Calculated properties

When AlN (P63mc) is measured, the band gap is 6.2 eV (2H, direct). HSE06 gives wurtzite aluminium nitride a computed energy gap of 5.7 eV. In the lab, unstrained AlCu (C2/m) shows a band gap of 0 eV (metallic, no gap). PBE gives η2-AlCu [C2/m] (+1.2% biaxial strain in the (100) plane) a computed energy gap of 0.0 eV. HSE06@PBE gives Cs₃SbAsBr₉ [P3m1, no. 156] a computed energy gap of 2.7 eV. PBE+D3(BJ) predicts that WMoS3Se [P3m1] (+2.4% biaxial strain in the (0001) plane) has a computed energy gap of 0.6 eV.